Computed values

Within GGA-PBEsol, the (110) surface of IrCoAl2 (P4/mmm) (10.3 Å film) is found to have an electron work function of 5.04 eV. NiAgCu2 (1 0 0) (I4/mmm) (film 5.6 angstroms in thickness) was studied in HISS (remark: doubtful: the k-mesh, or the interpolation on it, may be too coarse), where its electron work function equals 4.28 eV. RhSnTe (1 1 0) (P2_1/c) (film 8.8 angstroms in thickness) was studied in GGA-PBEsol, where its electron work function equals 4.70 eV. The (100) surface of Mg3Rh2Zn4 (C2/m) (12.5 Å film) was studied in HSE12s, where its electron work function equals 3.73 eV. Hf5C4N (1 1 0) (I4/m) (film 10.3 angstroms in thickness) was studied in GGA-PBEsol, where its electron work function equals 3.54 eV. HfFe4Ge6 (0 0 1) (I-42m) (film 8.6 angstroms in thickness) was studied in OFR2, where its electron work function equals 4.96 eV. Within r²SCAN, Fe2NiGa inverse Heusler alloy (1 1 0) (film 4.0 angstroms in thickness) is found to have an electron work function of 4.78 eV. Within HSE, ZrCr2Al4 (1 0 1) (I4/mmm) (film 7.9 angstroms in thickness) is found to have an electron work function of 4.56 eV. A (010)-oriented film of Ag3O4 (approximately 9 Å thick, with C on the outermost O sites) was studied in r²SCAN, where its electron work function equals 4.49 eV. Au2Pd3Sn2 (1 0 0) (C2/m) (film 9.0 angstroms in thickness) was studied in SOGGA, where its electron work function equals 4.63 eV. The (10-10) surface of Y3Rh2PdIn3 (P-62m) (6.5 Å film) was studied in GGA-PBEsol, where its electron work function equals 3.29 eV. Within DFT-LDA, a (100) film of Sr2NiO3Cl (about 8 Å thick, with Co for the outermost Ni) is found to have an electron work function of 4.48 eV. Within GGA-PBEsol, a (110)-oriented film of NbPdZn2 (~8 Å thick, indexed on the ordered crystal's axes, outermost Nb replaced by Ti) is found to have an electron work function of 4.27 eV. Within HSE, CaRu2C2 (1 0 0) (I4/mmm) (film 5.7 angstroms in thickness) is found to have an electron work function of 4.40 eV. The (11-20) surface of CaPtP (P63/mmc) (8.0 Å film) was studied in GGA-PBEsol, where its electron work function equals 3.97 eV. Within r²SCAN, ordered VTa0.5Nb0.5O4 (0 0 1) (Immm) (film 10.0 angstroms in thickness) is found to have an electron work function of 5.02 eV. Within r²SCAN, Ba3Ag2Sn2 (0 1 0) (C2/m) (film 4.9 angstroms in thickness) is found to have an electron work function of 1.60 eV. MgGaAs (0 0 1) (C2) (film 15.0 angstroms in thickness) was studied in rVV10 (remark: doubtful: the cell's symmetry or starting geometry may have kept it from a lower structure), where its electron work function equals 3.49 eV. SrZn3 (1 0 0) (Pmmn) (film 6.4 angstroms in thickness) was studied in GGA-PBEsol, where its electron work function equals 2.27 eV. Within HSE, the (100) surface of Ba2Sc2Sb2P (I4/mmm) (12.3 Å film) is found to have an electron work function of 2.75 eV. The (10-10) surface of TiTaAl (P63/mmc) (15.8 Å film) was studied in r2SCAN+rVV10, where its electron work function equals 4.01 eV. The (001) surface of La2HfZrPt2 (Ibam) (9.3 Å film) was studied in HSE, where its electron work function equals 2.99 eV. Ba2Ag (10-10) (P-3m1) (film 8.2 angstroms in thickness) was studied in r²SCAN, where its electron work function equals 2.26 eV. Within SOGGA, ordered Rb0.5K0.5N2 (0 1 0) (C2/m) (film 4.4 angstroms in thickness) is found to have an electron work function of 1.37 eV. The (110) surface of Pd2AuCu3 (P4/mmm) (4.3 Å film) was studied in GGA-PBEsol, where its electron work function equals 5.21 eV. Ti3Co2Cu (1 1 0) (P4/mmm) (film 4.2 angstroms in thickness) was studied in SOGGA, where its electron work function equals 4.10 eV. Ir4Rh (1 1 0) (I4/m) (film 8.5 angstroms in thickness) was studied in r²SCAN, where its electron work function equals 5.16 eV. Within PBEsol+D3, a (110)-oriented film of CaHg (approximately 10 Å thick, with Cd on the outermost Hg sites) is found to have an electron work function of 3.30 eV. Within r²SCAN, a (110) film of Ti4CuZn (about 10 Å thick, with Au for the outermost Cu) (remark: doubtful: the cells may be in different spin or electronic states, so their differences needn't come from the stated change) is found to have an electron work function of 4.02 eV. Within GGA-PBEsol, Ta8Nb3 (1 0 0) (C2/m) (film 7.7 angstroms in thickness) is found to have an electron work function of 3.97 eV. TiNbSi4 (1 0 0) (C2/m) (film 6.8 angstroms in thickness) was studied in GGA-PBEsol, where its electron work function equals 4.37 eV. Within HSE, Heusler ScPd2Al (1 1 0) (film 11.1 angstroms in thickness) is found to have an electron work function of 3.94 eV.